{"formula": "Hf4CB3", "sg": "P4/mmm", "xc": "DFT (r2SCAN)", "ρ_ph(300 K) in the ab plane [uOhm cm]": 8.020, "phonon contribution to the c-axis resistivity at 300 K [uOhm cm]": 20.73, "electron-phonon mass enhancement parameter λ": 0.352, "mean free path l_e of conduction electrons at 300 K [nm]": 10.57}